Calculated properties

With r2SCAN, we obtain for the (10-10) surface of ScFe6Sn6 (P6/mmm) a non-dissociative CO$_2$ adsorption energy with the r2SCAN functional of -1.79 eV.
Calculations on a CuAsTe(1 0 0) slab (Pnma, No. 62) with r2SCAN yield a non-dissociative CO$_2$ adsorption energy with the r2SCAN functional of -0.13 eV.
Calculations on a BaAuAs(0001) slab (P6$_3$/mmc, No. 194) with r2SCAN yield a non-dissociative CO$_2$ adsorption energy with the r2SCAN functional of -1.03 eV.
With r2SCAN, we obtain for a MgPd$_2$Sn$_2$(1 0 1) slab (Pmmn, No. 59) a non-dissociative CO$_2$ adsorption energy with the r2SCAN functional of -0.68 eV.
With r2SCAN, we obtain for a Mn$_3$N$_4$(1 2 1) slab (Pnma, No. 62) a non-dissociative CO$_2$ adsorption energy with the r2SCAN functional of -0.42 eV.
Calculations on a MnCo$_7$(0001) slab (P$\bar{6}$m2, No. 187) with r2SCAN yield a non-dissociative CO$_2$ adsorption energy with the r2SCAN functional of -0.70 eV.
Calculations on a Cu$_2$ZrSn(11$\bar{2}$0) slab (P6$_3$/mmc, No. 194) with r2SCAN yield a non-dissociative CO$_2$ adsorption energy with the r2SCAN functional of -1.85 eV.